Simulation summary

| crystal | space group | theory | remark | result |
|---|---|---|---|---|
| YZnInTe3 | #62 | DFT-HSE06 | - | calculated lowest direct bandgap 1.59 eV; calculated energy gap including spin-orbit interaction 1.38 eV; calculated smallest direct gap including spin–orbit coupling (SOC) 1.49 eV |
| YRh2Sb | #11 | DFT-r2SCAN | - | n(Y 4d) per atom summed over filled states 2.0; normalized first moment of the occupied Y 4d projected density of states about E_F -2.91 eV; n(Rh 4d) per atom summed over filled states 8.5; normalized first moment of the occupied Rh 4d projected density of states about E_F -2.52 eV; n(Sb 5s) per atom summed over filled states 1.4; normalized first moment of the occupied Sb 5s projected density of states about E_F -10.68 eV |
| ScHf2ZnN | #123 | DFT-r2SCAN | - | E_form -0.92 eV/atom |
| Sr3Ir4Ga2 | #12 | DFT-r2SCAN | - | D(E_F) with spin-orbit interaction 0.36 per eV per atom |
| LiAgHgBr4 | #74 | DFT-HSE06 | - | calculated bandgap energy 1.93 eV |
| Ti4CuC2S | #187 | DFT-r2SCAN | - | Cu magnetic moment 0.08 μ_B |
| SrAg2AsS4 | #23 | DFT-r2SCAN | elastically unstable | ρ 4.54 g cm⁻³ |
| Y3VO6 | #148 | r²SCAN+U shifted to the HSE06 gap | - | refractive index perpendicular to the c axis at 589 nm 1.96; refractive index for 589 nm light polarised parallel to the c-axis 1.94 |
| NiCO4 | P21 | r²SCAN+U | - | mean Bader basin volume V_Bader of Ni 9.4 Å³; mean Bader basin volume V_Bader of C 2.8 Å³; mean Bader basin volume V_Bader of O 12.7 Å³ |
| LiAg4Cl5 | P3m1 | r²SCAN+rVV10 | - | electron effective mass m* 0.63 m₀ |
| MgPt6Cu | Fm-3m | DFT-r2SCAN | - | K_0 224 GPa |
| VWMn4 | F-43m | DFT-r2SCAN | - | single-crystal elastic constant C11 272 GPa; single-crystal elastic constant C12 74.8 GPa; single-crystal elastic constant C44 118 GPa |